1. polar orthorhombic hafnia [Pca21], Mg-for-Hf substitution, charge -1, spin 1/2, about C1 symmetry, nucleus: O with 3 Hf at 2.05 to 2.15 Å, 2.76 Å from the atom with the most spin: HSE (remark: this charge is never the stable one; the electron may be partly the host's own) isotropic ¹⁷O hyperfine coupling a -5.41 MHz, axial ¹⁷O hyperfine coupling b (A∥ = a + 2b) -4.32 MHz, quadrupole coupling eQVzz/h of ¹⁷O 2.40 MHz, field-gradient asymmetry η 0.65, net spin on the atom (in its Voronoi cell) 0.022 electrons, net s spin on the atom (in its PAW sphere) 0.001 electrons
2. MgO [Fm-3m], vanadium (V, which isn't a vacancy) on Mg's site, charge 0, spin 3/2, about Oh symmetry, nucleus: O with 5 Mg at 2.08 to 2.11 Å and 1 V at 2.14 Å, 2.14 Å from the atom with the most spin, mean of 6 alike: PBEsol on HSE06 geometries isotropic ¹⁷O hyperfine coupling a 1.72 MHz, axial ¹⁷O hyperfine coupling b (A∥ = a + 2b) 1.20 MHz, quadrupole coupling eQVzz/h of ¹⁷O -0.91 MHz, net spin on the atom (in its Voronoi cell) 0.052 electrons
3. cubic Y2O3 [Ia-3], N on O's site next to a vacancy of O, charge +2, spin 1/2, about C1 symmetry, nucleus: O with 4 Y at 2.22 to 2.42 Å, 4.16 Å from the atom with the most spin: DD-PBE0 on HSE06 geometries isotropic ¹⁷O hyperfine coupling a -3.59 MHz, axial ¹⁷O hyperfine coupling b (A∥ = a + 2b) -2.19 MHz, quadrupole coupling eQVzz/h of ¹⁷O -1.31 MHz, net spin on the atom (in its Voronoi cell) 0.012 electrons
4. α-aluminum oxide, complex of a Zr-for-Al substitution and a F-for-O substitution, charge -1, spin 1/2, about C1 symmetry, nucleus: O with 3 Al at 1.81 to 1.98 Å and 1 Zr at 2.15 Å, 2.15 Å from the atom with the most spin: HSE isotropic ¹⁷O hyperfine coupling a -5.59 MHz, axial ¹⁷O hyperfine coupling b (A∥ = a + 2b) -5.85 MHz, quadrupole coupling eQVzz/h of ¹⁷O 2.88 MHz, field-gradient asymmetry η 0.38, net spin on the atom (in its Voronoi cell) 0.048 electrons, net s spin on the atom (in its PAW sphere) 0.001 electrons
5. HfZrO4 [Pc], La on Hf's site next to interstitial H, polar orthorhombic phase, Hf and Zr in alternate (001) planes, charge +1, spin 1/2, about C1 symmetry, nucleus: O with 2 Hf at 2.04 to 2.14 Å and 1 Zr at 2.15 Å, 4.55 Å from the atom with the most spin: HSE (remark: a lower, rearranged state exists) isotropic ¹⁷O hyperfine coupling a -3.23 MHz, axial ¹⁷O hyperfine coupling b (A∥ = a + 2b) -3.57 MHz, quadrupole coupling eQVzz/h of ¹⁷O 1.51 MHz, field-gradient asymmetry η 0.54, net spin on the atom (in its Voronoi cell) 0.020 electrons, net s spin on the atom (in its PAW sphere) 0.001 electrons
6. A-type lanthana, complex of a H interstitial defect and a Sr-for-La substitution, charge -1, spin 1/2, about Cs symmetry, nucleus: O with 4 La at 2.34 to 2.45 Å and 1 H at 2.50 Å, 2.5 Å from the atom with the most spin, mean of 3 alike: DD-PBE0 on HSE06 geometries (remark: this charge is never the stable one) isotropic ¹⁷O hyperfine coupling a -10.1 MHz, axial ¹⁷O hyperfine coupling b (A∥ = a + 2b) -8.72 MHz, quadrupole coupling eQVzz/h of ¹⁷O -0.47 MHz, net spin on the atom (in its Voronoi cell) 0.048 electrons
7. monoclinic gallium(III) oxide, complex of a Zn-for-Ga substitution and a F-for-O substitution, charge +1, spin 1/2, on the Ga site with 4 O at a mean 1.84 Å and the O site with 3 Ga at a mean 1.91 Å, about C1 symmetry, nucleus: O with 2 Ga at 1.90 to 2.03 Å and 1 Zn at 1.96 Å, with the most spin: PBEsol on HSE06 geometries isotropic ¹⁷O hyperfine coupling a -36.9 MHz, axial ¹⁷O hyperfine coupling b (A∥ = a + 2b) -75.7 MHz, quadrupole coupling eQVzz/h of ¹⁷O -4.25 MHz, net spin on the atom (in its Voronoi cell) 0.489 electrons
8. monoclinic zirconium dioxide, complex of an O vacancy and an Al-for-Zr substitution, charge +2, spin 1/2, on the O site with 3 Zr at a mean 2.09 Å, about C1 symmetry, nucleus: O with 3 Zr at 2.02 to 2.23 Å, 2.58 Å from the atom with the most spin: PBEsol on HSE06 geometries isotropic ¹⁷O hyperfine coupling a -12.0 MHz, axial ¹⁷O hyperfine coupling b (A∥ = a + 2b) -12.7 MHz, quadrupole coupling eQVzz/h of ¹⁷O -1.44 MHz, net spin on the atom (in its Voronoi cell) 0.080 electrons
9. rutile TiO2 [P42/mnm], Y on Ti's site, charge 0, spin 1/2, about C1 symmetry, nucleus: O with 3 Ti at 1.94 to 2.00 Å, 2.76 Å from the atom with the most spin: HSE isotropic ¹⁷O hyperfine coupling a -5.10 MHz, axial ¹⁷O hyperfine coupling b (A∥ = a + 2b) -3.79 MHz, net spin on the atom (in its Voronoi cell) 0.020 electrons, net s spin on the atom (in its PAW sphere) 0.001 electrons, net p spin on the atom (in its PAW sphere) 0.018 electrons
10. hafnon (hafnium silicate), Cu-for-Hf substitution, charge -1, spin 1, about C2v symmetry, nucleus: O with 1 Si at 1.63 Å, 1 Cu at 1.99 Å and 1 Hf at 2.26 Å, 1.99 Å from the atom with the most spin, mean of 2 alike: HSE isotropic ¹⁷O hyperfine coupling a -35.0 MHz, axial ¹⁷O hyperfine coupling b (A∥ = a + 2b) -9.63 MHz, quadrupole coupling eQVzz/h of ¹⁷O 4.70 MHz, field-gradient asymmetry η 0.84, net spin on the atom (in its Voronoi cell) 0.108 electrons, net s spin on the atom (in its PAW sphere) 0.009 electrons
11. α-quartz silica, complex of a Na interstitial defect and an Al-for-Si substitution, charge +1, spin 1/2, about C1 symmetry, nucleus: O with 2 Si at 1.61 to 1.62 Å, 4.97 Å from the atom with the most spin: r2SCAN on HSE06 geometries (remark: HSE06, which gave the structure, may spread the hole too far; in a test radical the isotropic part was over 25% off the all-electron value) isotropic ¹⁷O hyperfine coupling a -5.76 MHz, axial ¹⁷O hyperfine coupling b (A∥ = a + 2b) -3.46 MHz
12. Si2N2O [Cmc21], F on O's site next to N on O's site, charge +1, spin 1/2, about Cs symmetry, nucleus: O with 2 Si at 1.62 to 1.63 Å, 5.18 Å from the atom with the most spin, mean of 2 alike: r2SCAN on HSE06 geometries (remark: in a test radical the isotropic part was over 25% off the all-electron value) isotropic ¹⁷O hyperfine coupling a -2.82 MHz, axial ¹⁷O hyperfine coupling b (A∥ = a + 2b) -0.51 MHz
13. rutile SnO2 [P42/mnm], Ru on Sn's site, charge +1, spin 3/2, about D2h symmetry, nucleus: O with 3 Sn at 2.06 to 2.07 Å, 4.25 Å from the atom with the most spin, mean of 8 alike: HSE isotropic ¹⁷O hyperfine coupling a -0.33 MHz, axial ¹⁷O hyperfine coupling b (A∥ = a + 2b) -0.29 MHz, quadrupole coupling eQVzz/h of ¹⁷O 6.66 MHz, field-gradient asymmetry η 0.16, net spin on the atom (in its Voronoi cell) 0.003 electrons, net p spin on the atom (in its PAW sphere) 0.003 electrons
14. rutile germania [P42/mnm], Tc-for-Ge substitution, charge +1, spin 1, about C2h symmetry, nucleus: O with 2 Ge at 1.88 to 1.92 Å and 1 Tc at 1.94 Å, 1.94 Å from the atom with the most spin, mean of 2 alike: PBEsol on HSE06 geometries (remark: the ground state is unsure) isotropic ¹⁷O hyperfine coupling a -0.66 MHz, axial ¹⁷O hyperfine coupling b (A∥ = a + 2b) -5.30 MHz, quadrupole coupling eQVzz/h of ¹⁷O 5.58 MHz, net spin on the atom (in its Voronoi cell) 0.106 electrons
15. bixbyite In2O3 [Ia-3], N on O's site next to a vacancy of In, charge 0, spin 1, on the In site with 6 O at a mean 2.19 Å, about C1 symmetry, nucleus: O with 1 N at 1.24 Å, 1.24 Å from the atom with the most spin: DD-PBE0 on HSE06 geometries isotropic ¹⁷O hyperfine coupling a -27.6 MHz, axial ¹⁷O hyperfine coupling b (A∥ = a + 2b) 26.2 MHz, quadrupole coupling eQVzz/h of ¹⁷O -7.43 MHz, net spin on the atom (in its Voronoi cell) 0.584 electrons